Computed values

the gas-phase reaction Mg(SiH3)Cl → MgCl + SiH3; CCSD(T)//PBE0-D3(BJ) (remark: not checked against measurements); bond-breaking enthalpy at 298 K 248.4 kJ/mol